Computed values

At the r²SCAN+rVV10 level, gallium sesquioxide (Ga2O3) (#139) shows a formation energy from the elements of -1.79 eV/atom. As measured, Ga2O3 (C2/m) has a formation enthalpy of -256 kcal/mol, or -2.22 eV/atom.
According to PBE-D3, ITW-framework SiO2 with 0 bridging CF2 groups has a volumetric elastic modulus of 14.9 GPa, a static relative permittivity of 3.41 and a mass density of 1.87 g/cm3.